DFT results

Calculations on Ag2HgSiOTeSe2 (space group Cm, No. 8) with r2SCAN yield a ΔE_mix vs. Cm Ag2HgSiOTe3 and Cm Ag2HgSiOSe3 of 7.033 meV/atom.